Simulation summary

compound & system & theory & remark & result \\
\hline
gaseous HfCl2(OtBu) & name: (tert-butoxo)dichlorohafnium & G0W0@ωB97X-D3(BJ)//ωB97X-D3(BJ) & not checked against measurements & binding energy of occupied level 13, counted from the highest, with levels of like energy grouped 19.0 eV; binding energy of occupied level 14, counted from the highest, with levels of like energy grouped 22.9 eV; binding energy of occupied level 15, counted from the highest, with levels of like energy grouped 24.2 eV; binding energy of occupied level 16, counted from the highest, with levels of like energy grouped 24.7 eV; binding energy of occupied level 17, counted from the highest, with levels of like energy grouped 24.9 eV; binding energy of occupied level 18, counted from the highest, with levels of like energy grouped 30.6 eV \\
gaseous CF3C≡CF & name: tetrafluoropropyne & G0W0@ωB97X-D3(BJ)//ωB97X-D3(BJ) & not checked against measurements & binding energy of occupied level 13, counted from the highest, with levels of like energy grouped 41.2 eV; binding energy of occupied level 14, counted from the highest, with levels of like energy grouped 41.3 eV \\
gaseous SiCl2(OSiMe3) & name: dichloro(trimethylsiloxo)silicon & G0W0@ωB97X-D3(BJ)//ωB97X-D3(BJ) & not checked against measurements & binding energy of occupied level 13, counted from the highest, with levels of like energy grouped 14.5 eV; binding energy of occupied level 14, counted from the highest, with levels of like energy grouped 14.8 eV; binding energy of occupied level 15, counted from the highest, with levels of like energy grouped 14.9 eV; binding energy of occupied level 16, counted from the highest, with levels of like energy grouped 15.0 eV; binding energy of occupied level 17, counted from the highest, with levels of like energy grouped 16.2 eV; binding energy of occupied level 18, counted from the highest, with levels of like energy grouped 18.6 eV \\